formula; system; theory; remark; proportion of sites with equilibrium charge state +2 [%]; proportion of sites with equilibrium charge state 0 [%]
oxygen vacancy in amorphous In–Ga–Zn–O (In:Ga:Zn = 4:1:1); 22 sites able to capture electrons sampled, EF − E_CBM = 0; HSE06 (relaxed in HSE06); "a learned potential made the glass; not checked against measurements"; 95; 5